Calculated properties

ZrMn2B2 (I4/mmm), (100) surface, 11.8 Å film | HISS (remark: doubtful: it includes the strain energy of another functional's geometry) | surface energy 1.75 J/m²
Sc2Ge (P4/nmm), (100) surface, 10.1 Å film | r2SCAN+rVV10 | surface energy 1.53 J/m²